crystal; case; method; remark; quadrupole coupling C_Q of ²H [MHz]; field-gradient asymmetry η
amorphous In-Ga-Zn oxide (In:Ga:Zn = 1:1:2); "H atom (neighbours Ga at 1.66 Å (which has 4 O), In at 2.15 Å (4 O); nearest O at 2.37 and 2.50 Å) at an O vacancy with one H 2.2 Å away (charge -1; as H on metal; the missing O was bonded to 2 Ga and 1 Zn; the metals nearest to the vacant site are Ga at 1.6 Å, Zn at 1.7 Å, Ga at 2.7 Å, Zn at 3.1 Å and Zn at 3.2 Å)"; LAK on r²SCAN geometries; "such values missed their lab check, which had only other elements; a learned potential made the glass; metals trap two of the electrons, and in HSE06 such forms are almost never as stable as charge +1; includes a lasting rearrangement of the glass"; 0.050; 0.47
amorphous In-Zn oxide (In:Zn = 1:3); "H atom (neighbours Zn at 1.60 Å (which has 2 O), Zn at 1.70 Å (3 O); nearest O at 2.17 and 2.61 Å) at an O vacancy with one H 2.5 Å away (charge -1; as H on metal; the missing O was bonded to 1 In and 3 Zn; the metals nearest to the vacant site are Zn at 1.5 Å, Zn at 1.7 Å, In at 2.1 Å, Zn at 2.1 Å and Zn at 3.1 Å)"; HSE06 on r²SCAN geometries; "such values missed their lab check, which had only other elements; a learned potential made the glass; it may ionize in a larger cell; metals trap two of the electrons, and in HSE06 such forms are almost never as stable as charge +1"; 0.066; 0.44
amorphous InGaZnO₄ with a low mass density of 4.75 g cm⁻³; "H atom (of a hydroxyl; nearest O at 0.976 and 3.00 Å; its O has Zn at 1.98 Å (which has 4 O), Zn at 2.10 Å (3 O), In at 2.44 Å (5 O); H at 1.71 Å) at two interstitial H from a split H2 (charge 0; as one H on metal and a hydroxyl; the metals nearest to either H are In at 1.7 Å, Zn at 2.4 Å, Zn at 2.4 Å, In at 2.8 Å and Zn at 3.4 Å)"; r2SCAN meta-GGA; "such values missed their lab check, which had only other elements; a learned potential made the glass; the structure isn't a minimum in HSE06"; 0.269; 0.04
amorphous indium gallium zinc oxide with an atomic ratio of In:Ga:Zn = 3:1:2; "H atom (of a hydroxyl; nearest O at 0.979 and 2.03 Å; its O has In at 2.25 Å (which has 5 O), In at 2.27 Å (5 O), In at 2.51 Å (7 O)) at interstitial H (charge +1; as a hydroxyl; nearest metals Zn at 2.5 Å, In at 2.5 Å, In at 2.8 Å, In at 2.9 Å and Ga at 2.9 Å)"; HSE06 on r²SCAN geometries; "such values missed their lab check, which had only other elements; a learned potential made the glass"; 0.260; 0.05
a-Ga-Zn-O (cation ratio Ga:Zn = 1:5); "H atom (of a hydroxyl; nearest O at 0.977 and 1.91 Å; its O has Zn at 1.98 Å (which has 4 O), Zn at 2.07 Å (5 O), Zn at 2.40 Å (5 O)) at interstitial H (charge +1; as a hydroxyl; nearest metals Zn at 2.4 Å, Zn at 2.5 Å, Zn at 2.6 Å, Zn at 2.8 Å and Zn at 2.8 Å)"; HSE06 on r²SCAN geometries; "such values missed their lab check, which had only other elements; a learned potential made the glass"; 0.259; 0.03
a-In-Ga-O (cation ratio In:Ga = 1:5); "H atom (neighbours Ga at 1.56 Å (which has 3 O); nearest O at 2.35 and 2.43 Å) at an O vacancy holding one H (charge -1; as H on metal; the missing O was bonded to 1 In and 2 Ga; nearest metals Ga at 1.7 Å, In at 1.8 Å, Ga at 2.2 Å, Ga at 3.2 Å and Ga at 3.3 Å)"; LAK on r²SCAN geometries; "such values missed their lab check, which had only other elements; a learned potential made the glass; metals trap two of the electrons, and in HSE06 such forms are almost never as stable as charge +1"; 0.073; 0.13
a-In-Zn-O (cation ratio In:Zn = 1:1); "H atom (neighbours Zn at 1.83 Å (which has 4 O), In at 1.95 Å (5 O), In at 2.00 Å (5 O); nearest O at 2.36 and 2.37 Å) at an O vacancy with one H 4.6 Å away (charge -1; as H on metal; the missing O was bonded to 3 In and 1 Zn; the metals nearest to the vacant site are In at 1.7 Å, In at 2.3 Å, In at 2.5 Å, In at 2.5 Å and Zn at 3.5 Å)"; HSE06 on r²SCAN geometries; "such values missed their lab check, which had only other elements; a learned potential made the glass; it may ionize in a larger cell; metals trap two of the electrons, and in HSE06 such forms are almost never as stable as charge +1"; -0.041; 0.69
amorphous Ga₂O₃; "H atom (neighbours Ga at 1.59 Å (which has 3 O); nearest O at 2.56 and 2.58 Å) at an O vacancy holding two H (charge 0; as two H on metals; the missing O was bonded to 3 Ga; nearest metals Ga at 1.9 Å, Ga at 2.2 Å, Ga at 2.6 Å, Ga at 2.7 Å and Ga at 2.9 Å)"; LAK on r²SCAN geometries; "such values missed their lab check, which had only other elements; a learned potential made the glass"; 0.072; 0.06
amorphous Ga-Zn oxide (Ga:Zn = 1:2); "H atom (of a hydroxyl; nearest O at 1.025 and 1.52 Å; its O has Ga at 1.92 Å (which has 4 O), Zn at 2.01 Å (4 O), Zn at 2.28 Å (5 O)) at interstitial H (charge +1; as a hydroxyl; nearest metals Ga at 2.2 Å, Ga at 2.4 Å, Zn at 2.5 Å, Zn at 2.7 Å and Zn at 2.9 Å)"; LAK on r²SCAN geometries; "such values missed their lab check, which had only other elements; a learned potential made the glass"; 0.139; 0.19
amorphous In-Ga-Zn oxide (In:Ga:Zn = 1:4:1); "H atom (neighbours Ga at 1.52 Å (which has 3 O), In at 2.10 Å (4 O); nearest O at 2.52 and 2.52 Å) at an O vacancy holding one H (charge -1; as H on metal; the missing O was bonded to 1 In and 2 Ga; nearest metals In at 1.7 Å, Ga at 1.9 Å, Ga at 1.9 Å, Ga at 3.2 Å and Ga at 3.6 Å)"; LAK on r²SCAN geometries; "such values missed their lab check, which had only other elements; a learned potential made the glass; metals trap two of the electrons, and in HSE06 such forms are almost never as stable as charge +1"; 0.102; 0.13
amorphous Ga-Zn oxide (Ga:Zn = 5:1); "H atom (neighbours Ga at 1.63 Å (which has 4 O), Ga at 1.81 Å (4 O); nearest O at 2.31 and 2.47 Å) at an O vacancy with one H 2.1 Å away (charge -1; as H on metal; the missing O was bonded to 3 Ga; the metals nearest to the vacant site are Ga at 1.5 Å, Ga at 1.7 Å, Ga at 2.5 Å, Ga at 3.5 Å and Zn at 3.5 Å)"; r2SCAN meta-GGA; "such values missed their lab check, which had only other elements; a learned potential made the glass; metals trap two of the electrons"; 0.072; 0.34
a-In-Zn-O (cation ratio In:Zn = 2:1); "H atom (neighbours In at 1.77 Å (which has 4 O), In at 2.40 Å (5 O); nearest O at 2.75 and 2.79 Å) at an O vacancy holding one H (charge -1; as H on metal; the missing O was bonded to 3 In and 1 Zn; nearest metals In at 1.8 Å, In at 2.3 Å, Zn at 2.7 Å, In at 3.7 Å and In at 3.8 Å)"; LAK on r²SCAN geometries; "such values missed their lab check, which had only other elements; a learned potential made the glass; it may ionize in a larger cell; metals trap two of the electrons, and in HSE06 such forms are almost never as stable as charge +1"; 0.052; 0.23
a-Ga-Zn-O (cation ratio Ga:Zn = 2:1); "H atom (of a hydroxyl; nearest O at 0.973 and 2.16 Å; its O has Ga at 1.84 Å (which has 4 O), Zn at 2.00 Å (4 O)) at interstitial H (charge +1; as a hydroxyl; nearest metals Ga at 2.5 Å, Zn at 2.6 Å, Ga at 3.2 Å, Zn at 3.3 Å and Ga at 3.3 Å)"; LAK on r²SCAN geometries; "such values missed their lab check, which had only other elements; a learned potential made the glass; includes a lasting rearrangement of the glass"; 0.272; 0.07
a-In-Ga-O (cation ratio In:Ga = 1:2); "H atom (neighbours Ga at 1.62 Å (which has 5 O), In at 2.07 Å (5 O); nearest O at 2.32 and 2.38 Å) at interstitial H (charge -1; as H on metal; nearest metals Ga at 1.6 Å, In at 2.1 Å, Ga at 2.8 Å, Ga at 2.8 Å and Ga at 2.8 Å)"; LAK on r²SCAN geometries; "such values missed their lab check, which had only other elements; a learned potential made the glass; usually not the lowest form at this charge"; 0.055; 0.48
a-In-Zn-O (cation ratio In:Zn = 1:2); "H atom (neighbours Zn at 1.60 Å (which has 3 O), In at 2.19 Å (6 O); nearest O at 2.52 and 2.61 Å) at interstitial H (charge -1; as H on metal; nearest metals Zn at 1.6 Å, In at 2.2 Å, Zn at 2.4 Å, In at 3.1 Å and Zn at 3.1 Å)"; LAK on r²SCAN geometries; "such values missed their lab check, which had only other elements; a learned potential made the glass; usually not the lowest form at this charge"; 0.071; 0.03
a-In-Zn-O (cation ratio In:Zn = 5:1); "H atom (neighbours In at 1.86 Å (which has 4 O), In at 2.06 Å (5 O), In at 2.33 Å (5 O); nearest O at 2.53 and 2.63 Å) at an O vacancy holding one H (charge +1; as H on metal; the missing O was bonded to 3 In; nearest metals In at 2.0 Å, In at 2.0 Å, In at 2.2 Å, Zn at 3.3 Å and In at 3.6 Å)"; r2SCAN meta-GGA; "such values missed their lab check, which had only other elements; a learned potential made the glass"; 0.055; 0.28